First-principles data

hexagonal AlAuNb4C2 (P-6m2) by PBEsol+DMFT → long-time d-shell moment in the paramagnet (maximum over sites) 0.086 μB, maximum instantaneous local moment of a d shell 1.698 μB, quasiparticle mass enhancement factor m*/m_b 1.079
Ba2N (P4/nmm) by PBEsol (remark: doubtful) → density of states within about 0.2 eV of the Fermi energy 0.572 states/eV per atom